Calculated properties

LAK on r²SCAN geometries run on a-In-Ga-O (cation ratio In:Ga = 1:2), In atom (neighbours O at 2.12, 2.12, 2.15, 2.20, 2.23 and 2.38 Å; nearest metal Ga at 3.07 Å; 2.59 Å from the defect) at interstitial H (charge +1; as a hydroxyl; nearest metals Ga at 2.4 Å, Ga at 2.5 Å, In at 2.6 Å, Ga at 2.9 Å and In at 3.3 Å) (remark: such values missed their lab check, which had only other elements; a learned potential made the glass; includes a lasting rearrangement of the glass) finished: quadrupole coupling C_Q of ¹¹⁵In = 178 MHz, field-gradient asymmetry η = 0.70
HSE06 on r²SCAN geometries run on amorphous In2O3, In atom (bonded to 5 O at 2.07 to 2.23 Å), defect-free, quenched sample 7 (remark: such values missed their lab check, which had only other elements; a learned potential made the glass) finished: quadrupole coupling C_Q of ¹¹⁵In = 208 MHz
r2SCAN run on amorphous In-Ga-Zn-O (In:Ga:Zn = 3:1:1), In atom (bonded to 6 O; 3.33 Å from the defect) at an O vacancy with one H 2.9 Å away (charge -1; as H on metal; the missing O was bonded to 2 In, 1 Ga and 1 Zn; the metals nearest to the vacant site are Ga at 1.4 Å, In at 2.0 Å, In at 2.2 Å, Zn at 2.4 Å and Ga at 3.2 Å) (remark: such values missed their lab check, which had only other elements; a learned potential made the glass; the structure isn't a minimum in HSE06; it may ionize in a larger cell; metals trap two of the electrons, and in HSE06 such forms are almost never as stable as charge +1) finished: quadrupole coupling C_Q of ¹¹⁵In = -152 MHz, field-gradient asymmetry η = 0.68
HSE06 on r²SCAN geometries run on a-In-Ga-O (cation ratio In:Ga = 2:1), In atom (bonded to 6 O at 2.10 to 2.33 Å), quenched sample no. 6, free of defects (remark: such values missed their lab check, which had only other elements; a learned potential made the glass) finished: quadrupole coupling C_Q of ¹¹⁵In = 151 MHz
r2SCAN run on amorphous In-Ga-Zn-O (In:Ga:Zn = 2:1:2), In atom (bonded to 5 O; to 4 O without the defect; 3.89 Å from the defect) at an O vacancy (charge +2; the missing O was bonded to 2 In, 1 Ga and 1 Zn; nearest metals Ga at 1.6 Å, Zn at 2.1 Å, In at 2.6 Å, In at 2.8 Å and Zn at 3.4 Å) (remark: such values missed their lab check, which had only other elements; a learned potential made the glass) finished: quadrupole coupling C_Q of ¹¹⁵In = -361 MHz, field-gradient asymmetry η = 0.83
r2SCAN run on a-In-Ga-O (cation ratio In:Ga = 3:1), In atom (bonded to 6 O at 2.06 to 2.38 Å), quenched sample no. 7, free of defects (remark: such values missed their lab check, which had only other elements; a learned potential made the glass) finished: quadrupole coupling C_Q of ¹¹⁵In = -302 MHz, field-gradient asymmetry η = 0.77
HSE06 on r²SCAN geometries run on amorphous In-Ga-Zn-O (In:Ga:Zn = 3:2:1), In atom (bonded to 6 O at 2.10 to 2.38 Å), quenched sample no. 5, free of defects (remark: such values missed their lab check, which had only other elements; a learned potential made the glass) finished: quadrupole coupling C_Q of ¹¹⁵In = 300 MHz
HSE06 on r²SCAN geometries run on a-In-Zn-O (cation ratio In:Zn = 2:1), In atom (bonded to 5 O; 3.02 Å from the defect) at interstitial H (charge -1; as H on metal; nearest metals Zn at 1.7 Å, In at 2.1 Å, In at 2.2 Å, In at 3.0 Å and In at 3.0 Å) (remark: such values missed their lab check, which had only other elements; a learned potential made the glass; usually not the lowest form at this charge) finished: quadrupole coupling C_Q of ¹¹⁵In = 114 MHz
HSE06 on r²SCAN geometries run on amorphous In-Ga-Zn-O (In:Ga:Zn = 10:1:1), In atom (bonded to 5 O at 2.01 to 2.33 Å), quenched sample no. 6, free of defects (remark: such values missed their lab check, which had only other elements; a learned potential made the glass) finished: quadrupole coupling C_Q of ¹¹⁵In = -466 MHz
r2SCAN run on amorphous In-Ga-Zn-O (In:Ga:Zn = 1:1:2), In atom (bonded to 6 O at 2.13 to 2.39 Å), quenched sample no. 8, free of defects (remark: such values missed their lab check, which had only other elements; a learned potential made the glass) finished: quadrupole coupling C_Q of ¹¹⁵In = 127 MHz, field-gradient asymmetry η = 0.47
HSE06 on r²SCAN geometries run on a-In-Zn-O (cation ratio In:Zn = 1:2), In atom (bonded to 5 O; 3.33 Å from the defect) at an O vacancy (charge 0; the missing O was bonded to 2 In and 1 Zn; nearest metals Zn at 1.6 Å, In at 1.7 Å, In at 1.8 Å, In at 3.3 Å and Zn at 3.6 Å) (remark: such values missed their lab check, which had only other elements; a learned potential made the glass) finished: quadrupole coupling C_Q of ¹¹⁵In = 137 MHz
LAK on r²SCAN geometries run on a-In-Zn-O (cation ratio In:Zn = 5:1), In atom (neighbours O at 2.08, 2.13, 2.18 and 2.24 Å; H at 1.80 Å; nearest metal Zn at 3.10 Å; 1.8 Å from the defect) at two interstitial H from a split H2 (charge 0; as one H on metal and a hydroxyl; the metals nearest to either H are In at 1.8 Å, Zn at 2.3 Å, In at 2.6 Å, In at 2.8 Å and In at 3.2 Å) (remark: such values missed their lab check, which had only other elements; a learned potential made the glass) finished: quadrupole coupling C_Q of ¹¹⁵In = 233 MHz, field-gradient asymmetry η = 0.60